Simulation summary

Calculations on a Pb-on-Ga substitution in In$_{2}$Ga$_{2}$PAs$_{3}$ (No. 115) (1 in 8) with HSE06 (remark: doubtful: it includes the strain energy of another functional's geometry) yield a ΔE$_{sub}$ of 1.83 eV. Calculations on RuFeAl$_{2}$ (No. 225) with PBEsol yield a lattice parameter a of 5.845 Å, a crystallographic density D$_{x}$ of 7.014 g/cm³, a mean nearest-neighbour distance of 2.531 Å and a smallest interatomic separation of 2.531 Å. With HSE06, we obtain for an As-on-Ge substitution (site 8 of 8) in SnSiGe$_{2}$ (No. 1) (1 in 16) a calculated largest gap near E$_{F}$ of 0.320 eV and a calculated electronic gap between occupied and empty levels of 0.000 eV. Calculations on the YInSn (11$\bar{2}$0) surface (No. 156) (6.9 Å film) with vdW-DF-cx yield a WF of 3.99 eV. Calculations on the (11-20) surface of RuPt (P-6m2) (4.1 Å film) with LDA yield a density of electronic states g(E) within roughly 0.2 eV on either side of the Fermi level of 1.823 states/eV per atom. Calculations on the VBiO$_{3}$ (100) surface (No. 62) (11.2 Å film) with r²SCAN yield a valence band maximum below the vacuum level of 3.88 eV. With PBEsol, we obtain for BaPtPdAl$_{2}$ (No. 67) (remark: doubtful: it relaxed to a cell whose proportions differ from the given one's by over 8%) a B$_{0}$ of 88 GPa. With PBEsol, we obtain for a slab cut parallel to the (110) plane of NbMnCoGa (about 10 Å thick, with Ni for the outermost Co) a total magnetic moment per atom of 0.29 Bohr magnetons per atom. With PET-OMAD-S (machine-learned potential), we obtain for a Sn-on-Ga substitution (11-fold site) in YZnGa$_{5}$ (No. 123) (1 in 20) a ΔE$_{sub}$ of 0.27 eV. Calculations on a neutral Ga interstitial in Ca2ZnGa6 (C2/m) (36-atom cell) with r²SCAN yield a maximum displacement of a host atom from its unrelaxed position of 1.155 Å. With TASK, we obtain for the CaNi$_{3}$Sb$_{2}$ (100) surface (No. 12) (7.1 Å film) a density of electronic states g(E) within roughly 0.2 eV on either side of the Fermi level of 0.776 states/eV per atom. With PBEsol, we obtain for the NbMoCr$_{2}$C$_{2}$ (110) surface (No. 99) (6.5 Å film) a WF of 4.53 eV. Calculations on a sheet of Zr2Sn3S5Se5 (Cm) (2 layers) with r²SCAN+D3(BJ) yield a cleavage energy of 0.31 J m-2. With MS0, we obtain for Ga2Al2AsSb3 (Cm) a calculated electronic gap between occupied and empty levels of 0.000 eV. Calculations on the SrCaMgAsSb (110) surface (No. 36) (8.7 Å film) with HISS yield a calculated direct band gap of 1.391 eV. With rVV10, we obtain for the CaGeSeO$_{6}$ (11$\bar{2}$0) surface (No. 149) (4.9 Å film) (remark: doubtful: it includes the strain energy of another functional's geometry) a surface energy σ of 0.93 J m-2. Calculations on the SnGeTe$_{2}$ (100) surface (No. 43) (15.1 Å film) with HISS+SOC yield a calculated direct band gap of 0.620 eV. Calculations on the neutral P vacancy (next to 1 Au, 1 P and 2 Pd) in Pd$_{3}$AuP$_{8}$ (No. 148) (24-atom cell) with vdW-DF-C09 yield a density of electronic states g(E) within roughly 0.4 eV on either side of the Fermi level of 0.308 states/eV per atom. With r²SCAN+SOC, we obtain for neutral Ba on the Cu site in Ba$_{2}$CuO$_{2}$F$_{2}$ (No. 139) (35-atom cell, from the pure elements) (remark: doubtful: it includes the strain energy of another functional's geometry) an E$_{f}$ of -0.10 eV. With PBEsol, we obtain for the Sc$_{5}$HfZn$_{6}$ (010) surface (No. 65) (7.0 Å film) a density of electronic states g(E) within roughly 0.2 eV on either side of the Fermi level of 1.043 states/eV per atom. Calculations on ZrTaW$_{2}$C$_{4}$ (No. 11) with r²SCAN yield a smallest interatomic separation of 2.147 Å. Calculations on IrPd$_{3}$Al$_{4}$ (No. 146) with r²SCAN+SOC yield a density of electronic states g(E) within roughly 0.4 eV on either side of the Fermi level of 0.366 states/eV per atom. Calculations on Ni2AgSn4 (R-3m) with HSE12s yield a density of electronic states g(E) within roughly 0.2 eV on either side of the Fermi level of 0.276 states/eV per atom. With r²SCAN+D3(BJ), we obtain for a Ge-on-Cu substitution in dicalcium cuprate (No. 71) (1 in 5) a density of electronic states g(E) within roughly 0.4 eV on either side of the Fermi level of 0.168 states/eV per atom. With HSE06, we obtain for Pt substituting for Sc in 2H-ScCuO2 (P63/mmc) (1 in 8) a calculated largest gap near E$_{F}$ of 2.020 eV, a calculated electronic gap between occupied and empty levels of 2.020 eV, a total spin magnetic moment of the cell of 1 Bohr magnetons and a maximum atom-resolved spin moment of 0.557 Bohr magnetons. Experiment gives undoped ScCuO2 (phase not stated) an optical gap of 3.3 eV. Calculations on Mo8AlCdGe2C4 (Imm2) with PBEsol yield a polycrystalline transverse sound velocity of 3.543 km s⁻¹ and a Debye temperature (elastic) of 496.0 K. Calculations on the MnFe$_{2}$PdNi$_{2}$ (110) surface (No. 123) (5.5 Å film) with r²SCAN+rVV10 yield a WF of 4.60 eV. Calculations on the (010) surface of MgZn4Se4Te (Cm) (6.1 Å film) with HSE06 yield a mean nearest-neighbour distance of 2.447 Å, a z$_{max}$ − z$_{min}$ of the slab's atomic positions of 4.662 Å and a smallest interatomic separation of 2.385 Å. Calculations on the (001) surface of orthorhombic TlO4Cl (Pnma) (11.2 Å film) with HSEsol+SOC yield a valence band maximum below the vacuum level of 8.49 eV. With HISS+SOC, we obtain for the Pb$_{5}$CdS$_{6}$ (10$\bar{1}$0) surface (No. 164) (7.1 Å film) (remark: doubtful: it includes the strain energy of another functional's geometry) a surface energy σ of 0.29 J m-2. Calculations on neutral Si on the Co site in YCoSi (No. 129) (24-atom cell, from the pure elements) with PBEsol yield an E$_{f}$ of 0.93 eV. Calculations on CaRhBi (No. 62) with PBEsol+DMFT yield a largest persistent d-electron local moment in the paramagnet of 0.047 Bohr magnetons, a maximum instantaneous local moment of a d shell of 1.069 Bohr magnetons and a quasiparticle mass enhancement of 1.081.